When BeO (P6₃mc) (wurtzite structure, in shear on (0001) along [1-100], other stresses relaxed) is calculated with r²SCAN (remark: on a coarse k-mesh that may miss the band edges), the band gap (at r2SCAN's highest stress) is 7.38 eV.
When an ordered monolayer of the amine C12H27N (R-NH2 → RNH2*, R = dodecyl) on bare (11̄02) surface of α-Al₂O₃ (4.11 molecules per nm², 1 per cell) is calculated with BEEF-vdW on rev-vdW-DF2 geometries (remark: this kind of calculation missed its lab check; such changes were mostly too negative), the change in work function on coating (the step in the vacuum level, with no band bending) is -2.17 eV.